Calculated properties

[DD-RSH-CAM] InAl3As4 (space group P-43m), Nb_Al, ordered alloy: zero-phonon transition energy for electron capture by the q = +1 defect = 1.53 eV, structural relaxation energy after a defect of charge +1 captures an electron = 0.15 eV, average phonon energy ⟨ħω⟩ for electron trapping at a defect of charge +1 = 29 meV, lower bound on the Huang–Rhys factor S for electron capture in charge state +1 = 5.3, classical energy barrier to non-radiative electron capture by the defect in charge state +1 = 3.09 eV, emission maximum assuming radiative electron capture by a center of charge +1 = 1.38 eV
[DFT-HSE06] sphalerite ZnSe, K-on-Zn substitution (remark: a charge may not be stable; not checked against measurements): zero-phonon transition energy for electron capture by the q = 0 defect = 1.82 eV, structural relaxation energy after a defect of charge 0 captures an electron = 0.50 eV, average phonon energy ⟨ħω⟩ for electron trapping at a defect of charge 0 = 19 meV, classical energy barrier to non-radiative electron capture by the defect in charge state 0 = 0.89 eV, emission maximum assuming radiative electron capture by a center of charge 0 = 1.33 eV, photoluminescence linewidth at 300 K for recombination of a conduction-band electron with the defect in charge state 0 = 0.39 eV
[DFT-HSE06] cubic Y2O3 (space group Ia-3), interstitial Co (remark: a lower state may be missing; this method missed its lab check on levels): zero-phonon transition energy for electron capture by the q = +2 defect = 2.86 eV, structural relaxation energy after a defect of charge +2 captures an electron = 1.62 eV, emission maximum assuming radiative electron capture by a center of charge +2 = 1.24 eV, photoluminescence linewidth at 300 K for recombination of a conduction-band electron with the defect in charge state +2 = 0.77 eV
[DD-RSH-CAM] Ge4Se3S (space group P-1), In_Ge, chemically ordered alloy, 2i lattice site, coordination shell of 1 S and 2 Se with mean radius 2.53 Å (remark: a charge may not be stable; this method missed its lab check on levels): zero-phonon transition energy for electron capture by the q = 0 defect = 0.91 eV, structural relaxation energy after a defect of charge 0 captures an electron = 0.23 eV, average phonon energy ⟨ħω⟩ for electron trapping at a defect of charge 0 = 22 meV, lower bound on the Huang–Rhys factor S for electron capture in charge state 0 = 10.4, classical energy barrier to non-radiative electron capture by the defect in charge state 0 = 0.51 eV, emission maximum assuming radiative electron capture by a center of charge 0 = 0.68 eV